Crystal	Space group	Functional	Result
Rb2AgAsCl6	Fm-3m	r2SCAN+rVV10	atomic volume 27 Å³ per atom
monoclinic BaGeP2S6	P2_1, No. 4	r2SCAN+rVV10	atomic volume 24 Å³ per atom
portlandite CaH2O2	-	an optimally tuned hybrid (PBE-based)	calculated E_g^dir − E_g (optimally tuned hybrid) 0.00 eV; optimally tuned short-range exact-exchange fraction 37.6 %; ⟨r²⟩ − ⟨r⟩² of the Wannier function used for tuning 1.11 Å²
orthorhombic niobium molybdenum boride NbMoB2	Amm2, No. 38	DFT (r2SCAN)	magnetization M 0.0 μB per atom
AgAlTe2	I-42d	a fit to the RPA's screening (on r2SCAN's bands)	inverse range of the dielectric screening 1.16 Å⁻¹
TlPbO3	R3c	DFT (r2SCAN)	D_calc 10.05 g/cm3; atomisation energy per atom 3.54 eV atom⁻¹; Fermi-level density of states 0.304 per eV per atom
LiTcO4	Fd-3m	r2SCAN, of the electrons alone, at long wavelengths	refractive index n 1.696; Δn 0.000
monoclinic CI2O3Pb2	P2_1/c, No. 14	GLLB-SC	calculated ΔE_g (smallest vertical gap minus band gap, GLLB-SC) 0.04 eV
monoclinic GeI3K	Cc, No. 9	DFT (r2SCAN)	optical dielectric constant 5.35
cubic Ac2GeMgO6	Fm-3m, No. 225	DFT (r2SCAN)	hole effective mass in the heaviest direction 1.89 m0; energy separation to the next band at the valence band maximum 0.83 eV; minimum energy separation to the next conduction band for states near the CBM 0.00 eV; closest approach in energy of the top valence band to the next lower band around the VBM 0.00 eV
Si3H2S	C2/m	HSE06+D3	formation energy per atom -0.1 eV atom⁻¹
tetragonal potassium manganese gold arsenide KMn2AuAs2	I4mm, No. 107	r2SCAN+rVV10	hole effective mass in the heaviest direction 1.13 m0; energy separation to the next band at the valence band maximum 0.09 eV; minimum energy separation to the next conduction band for states near the CBM 0.42 eV; closest approach in energy of the top valence band to the next lower band around the VBM 0.01 eV